DFT results

formula  space group  case  functional  remark  result
Zr2CuGe  P4/mmm  -  MACE-MPA-0 (machine-learned potential)  -  K0 106 GPa
AuMg₅  P4/mmm  in the Mg₅Ni lattice  r2SCAN meta-GGA  -  bulk resistivity at room temperature 5.2 uOhm cm
PtCo₂Nb  Fm-3m  -  SevenNet-0 (machine-learned potential)  doubtful: the cell is unstable against strain in DFT  elastic stiffness coefficient c11 110.7 GPa; elastic stiffness coefficient c12 221.4 GPa; elastic stiffness coefficient c44 -8.61 GPa
InNiZnSc  F-43m  -  MACE-MPA-0 (machine-learned potential)  -  longitudinal wave speed cL in a polycrystal 4.649 km/s; transverse acoustic velocity vT in polycrystalline form 2.443 km/s; Debye temperature ΘD from the average sound velocity 318.5 K
KHTe  P21/m  -  DFT (PBEsol)  -  hole effective mass mh* harmonically averaged over directions 0.595 m_e
Y₄SiGeS₂  I-4m2  -  rev-vdW-DF2  -  V/N 23.0 Å³ per atom
PdCoSi  F-43m  -  SOGGA  -  V/N 13.3 Å³ per atom
W₃VCN₃  Amm2  -  DFT (PBEsol)  -  K0 390 GPa